Computed values

We ran HSEsol on CaAgP (P6₃/mmc) and found that its theoretical electronic band gap is 0.79 eV.